DFT results

Within PET-MAD-S 1.6+D3(BJ) (machine-learned potential), Y2H2FBr3 (P3m1) is found to have a shear modulus (Hill average) of 22.16 GPa, a Young's modulus (Hill average) of 54.91 GPa, an elastic constant C11 of 126.6 GPa, an elastic constant C12 of 34.07 GPa, an elastic constant C13 of 7.99 GPa and an elastic constant C33 of 33.90 GPa.

TaCr3Al2C2 (P3m1) was studied in SevenNet-l3i5 (machine-learned potential), where its shear modulus (Hill average) equals 66.61 GPa, its Young's modulus (Hill average) equals 176.7 GPa, its elastic constant C11 equals 251.3 GPa, its elastic constant C12 equals 135.7 GPa, its elastic constant C13 equals 113.3 GPa and its elastic constant C33 equals 296.7 GPa.

Within MACE-MPA-0 (machine-learned potential), LaSc3As4S4 (Pm) is found to have a shear modulus (Hill average) of 32.97 GPa, a Young's modulus (Hill average) of 80.74 GPa, a Poisson's ratio (Hill average) of 0.224, a longitudinal speed of sound in a polycrystal of 4.583 km/s, a transverse speed of sound in a polycrystal of 2.732 km/s and an elastic Debye temperature of 321.4 K.

CrPt4Ni3 (I4/mmm) was studied in PET-OMat-S (machine-learned potential), where its shear modulus (Hill average) equals 89.58 GPa, its Young's modulus (Hill average) equals 235.4 GPa, its elastic constant C11 equals 299.1 GPa, its elastic constant C12 equals 174.2 GPa, its elastic constant C13 equals 169.1 GPa and its elastic constant C33 equals 278.0 GPa.

Zr2NiGeSi (C2/m) was studied in SevenNet-l3i5 (machine-learned potential), where its shear modulus (Hill average) equals 66.19 GPa, its Young's modulus (Hill average) equals 173.0 GPa, its Poisson's ratio (Hill average) equals 0.307, its longitudinal speed of sound in a polycrystal equals 5.893 km/s, its transverse speed of sound in a polycrystal equals 3.109 km/s and its elastic Debye temperature equals 405.8 K.

Within PET-MAD-S 1.6 (machine-learned potential), Ge2SnTe4 (C2/m) is found to have a shear modulus (Hill average) of 16.63 GPa, a Young's modulus (Hill average) of 42.30 GPa, a Poisson's ratio (Hill average) of 0.272, a longitudinal speed of sound in a polycrystal of 2.973 km/s, a transverse speed of sound in a polycrystal of 1.663 km/s and an elastic Debye temperature of 176.3 K.

Within r2SCAN, ThRhAs (F-43m) (on the lattice of ThRhSb) is found to have a shear modulus (Hill average) of 23.12 GPa, a Young's modulus (Hill average) of 63.33 GPa, an elastic constant C11 of 128.4 GPa, an elastic constant C12 of 57.51 GPa and an elastic constant C44 of 17.24 GPa.

Within MACE-MPA-0 (machine-learned potential), Ta2MoCo9 (R3m) is found to have a shear modulus (Hill average) of 108.6 GPa, a Young's modulus (Hill average) of 281.9 GPa, an elastic constant C11 of 395.6 GPa, an elastic constant C12 of 169.4 GPa, an elastic constant C13 of 138.6 GPa and an elastic constant C33 of 407.6 GPa.

SrCu (P63/mmc) was studied in SevenNet-l3i5 (machine-learned potential), where its shear modulus (Hill average) equals 10.96 GPa, its Young's modulus (Hill average) equals 28.97 GPa, its elastic constant C11 equals 51.45 GPa, its elastic constant C12 equals 25.38 GPa, its elastic constant C13 equals 16.17 GPa and its elastic constant C33 equals 33.96 GPa.

Within PET-MAD-S 1.6+D3(BJ) (machine-learned potential), C6F4S4 (P21/c) is found to have a shear modulus (Hill average) of 6.44 GPa, a Young's modulus (Hill average) of 16.01 GPa and a Poisson's ratio (Hill average) of 0.244.

KLaSn2O6 (P4/mmm) was studied in MACE-MPA-0 (machine-learned potential), where its shear modulus (Hill average) equals 81.99 GPa, its Young's modulus (Hill average) equals 207.5 GPa, its elastic constant C11 equals 268.7 GPa, its elastic constant C12 equals 74.10 GPa, its elastic constant C13 equals 90.98 GPa and its elastic constant C33 equals 279.8 GPa.

ordered Hf0.5Zr0.5Al2 (F-43m) was studied in PET-OMAD-S (machine-learned potential), where its shear modulus (Hill average) equals 83.73 GPa, its Young's modulus (Hill average) equals 200.8 GPa, its elastic constant C11 equals 233.2 GPa, its elastic constant C12 equals 50.06 GPa, its elastic constant C44 equals 78.89 GPa and its Poisson's ratio (Hill average) equals 0.199.